First-principles data

Q: What does GFN1-xTB (tight binding) give for Pb2SeTe [P4mm] (-1% uniaxial strain along [001])?
A: The min. optical phonon freq. at Γ (imag. as negative) is -32.27 cm-1.